Computed values

When zinc-blende GaBi (space group F-43m) is calculated with PBE+D3(BJ), the ΔE_f is 0.04 eV atom⁻¹.